Calculated properties

Al–Sc co-doped polar o-phase ZrO2 (Pca2_1) with Al on 3.12% and Sc on 3.12% of cation sites, compensated by vacancies on 1.56% of O sites, mechanically free, single Zr30AlScO63 SQS, monodomain, long axis as 1, polarization as 3, sign of P taken from the fluorite reference
functional: DFT (LDA)
remark: not checked against measurements
elastic constant C11: 369 GPa
elastic constant C22: 389 GPa
elastic constant C33: 384 GPa
elastic constant C23: 135 GPa
elastic constant C13: 124 GPa
elastic constant C12: 158 GPa

substrate-free HfO2 film 6 cation layers thick, cut parallel to the (001) plane of the tetragonal P42/nmc crystal, indexing cell: 3.6 × 3.6 × 5.2 Å, adsorbate: O (as peroxide), coverage per face: 2 O per 25 Å² cell
functional: r2SCAN+rVV10
remark: not checked against measurements; it may have no barrier to the lower form; only metastable
mean bond length of O bound to 3 cations (at the face with the higher vacuum level): 2.10 Å
mean Bader charge of O bound to 3 cations (at the face with the higher vacuum level): -1.32 e
mean bond length of O bound to 4 cations (at the face with the higher vacuum level): 2.23 Å
mean Bader charge of O bound to 4 cations (at the face with the higher vacuum level): -1.33 e
mean bond length of peroxide O bound to 1 cation (at the face with the higher vacuum level): 2.01 Å
mean Bader charge of peroxide O bound to 1 cation (at the face with the higher vacuum level): -0.48 e

amorphous InGaZnO4, O atom (bonded to 2 In and 1 Ga; 3.56 Å from the defect) at interstitial H (charge -1; as H on metal; nearest metals Ga at 1.6 Å, Ga at 2.1 Å, Zn at 3.3 Å, In at 3.3 Å and Ga at 3.3 Å)
functional: LAK on r2SCAN geometries
remark: such values missed their lab check; a learned potential made the glass; usually not the lowest form at this charge
quadrupole coupling C_Q of ¹⁷O: 4.08 MHz

gas-phase dissociation InMe2Br⁺ → InMeBr⁺ + CH3
functional: ωB97M-V//ωB97X-D3(BJ)
remark: not checked against measurements
dissociation energy at 0 K: 0.63 eV